Within GGA-PBEsol, Cd3Zn2Se3TeS (space group Cm) is found to have a hole eff. mass (directional harmonic avg.) of 0.485 m₀ and a formation energy referenced to the Cm phases of Cd3Zn2Se3Te2 and Cd3Zn2Se3S2 of 11.14 meV per atom.

Within rVV10, hafnium disulfide (space group C2/m) is found to have a hole eff. mass (directional harmonic avg.) of 0.773 m₀, a shear modulus (VRH average) of 21.09 GPa, a VRH-averaged elastic modulus E of 53.64 GPa and a Poisson's ratio (Hill) of 0.272.

Within DFT-LDA, GaKSe2 (space group C2/c) is found to have a hole eff. mass (directional harmonic avg.) of 0.983 m₀.

Within r2SCAN meta-GGA, ZnSiO3 (space group Amm2) (remark: doubtful) is found to have a hole eff. mass (directional harmonic avg.) of 1.867 m₀.

Mg3HgTe2Se2 (space group Cmm2) was studied in WC, where its hole eff. mass (directional harmonic avg.) equals 0.299 m₀, its shear modulus (VRH average) equals 11.73 GPa, its VRH-averaged elastic modulus E equals 32.25 GPa, its maximum zone-centre vibrational frequency of the computational cell equals 291.4 1/cm, its formation energy referenced to the P-43m phases of Mg3HgTe4 and Mg3HgSe4 equals 14.80 meV per atom and its Poisson's ratio (Hill) equals 0.374.

Within r2SCAN+D3(BJ), Ga8Te5Se2S (space group Pm) is found to have a hole eff. mass (directional harmonic avg.) of 0.313 m₀ and a formation energy referenced to the Pm phases of Ga8Te5Se3 and Ga8Te5S3 of 1.687 meV per atom.

Within HISS+SOC, FeRu5Si3Ti3 (space group Imm2) is found to have a hole eff. mass (directional harmonic avg.) of 0.284 m₀ and a formation energy referenced to the Fm-3m phases of TiFe2Si and TiRu2Si of 15.54 meV per atom.

AlO3Sn (space group P-31m) was studied in GGA-PBEsol, where its hole eff. mass (directional harmonic avg.) equals 0.481 m₀, its shear modulus (VRH average) equals 46.19 GPa, its VRH-averaged elastic modulus E equals 121.4 GPa, its elastic tensor component C11 equals 235.7 GPa and its elastic tensor component C12 equals 78.22 GPa.

AuCsSe2Te (space group C2/c) was studied in PBEsol+D3, where its hole eff. mass (directional harmonic avg.) equals 1.512 m₀.

Within SCAN+rVV10, ordered LiBa0.5Ca0.5P (space group P-3m1) is found to have a hole eff. mass (directional harmonic avg.) of 0.273 m₀.

AgBeNaSe4Si (space group I-4) was studied in r2SCAN meta-GGA (remark: doubtful), where its hole eff. mass (directional harmonic avg.) equals 1.675 m₀.

Within DFT-LDA, AsIr4S4Sb3 (space group R3) is found to have a hole eff. mass (directional harmonic avg.) of 0.464 m₀.